Simulation summary

## BN (F-43m), PKA on the B sublattice, PKA bonded to 4 N, 184-atom supercell, 0 K, recoil along [-1 1 0.2], 43° from the direction to a bonded neighbor, impact parameter 0.3 Å relative to the B atom 2.5 Å ahead
r2SCAN molecular dynamics results
max. KE of any other atom (E_PKA = 11.9 eV): 1.6 eV
max. KE of any other atom (E_PKA = 14.3 eV): 1.8 eV
max. KE of any other atom (E_PKA = 17.2 eV): 2.1 eV
max. KE of any other atom (E_PKA = 20.6 eV): 5.6 eV
max. KE of any other atom (E_PKA = 24.8 eV): 4.1 eV
max. KE of any other atom (E_PKA = 27.1 eV): 3.4 eV